First-principles data

orthorhombic titanium triselenide (space group No. 59) (temperature: 600, doping: 21) was studied in r²SCAN, where its two-signed Seebeck coefficient at 600 K equals 85 μV/K.